First-principles data

[r2SCAN+rVV10] C44H30N4 (space group P-1): electron mass (at 10° from a) = 2.7 m_e, electron mass (at 8° from the normal to the ab plane) = 5.4 m_e, electron mass (at 6° from b) = 14 m_e